[transition-state theory on r2SCAN+rVV10] otherwise bare Si(001)-(2×1), reaction BCl* → B* + Cl* (decomposition of an adsorbed fragment; the group's Cl moves to a surface Si atom that is bonded to its site) bridging neighbouring atoms of two dimers in one row (Si and Si), 2.36 nm² cell (remark: this method missed its lab check on barriers; a state with two lone dangling bonds may have a lower, spin-polarized form; the surface rearranged as it relaxed): log10 of the rate constant in s⁻¹ at 400 °C = 2.5, log10 of the rate constant in s⁻¹ at 600 °C = 4.9, log10 of the rate constant in s⁻¹ at 800 °C = 6.4, log10 of the rate constant in s⁻¹ at 1000 °C = 7.4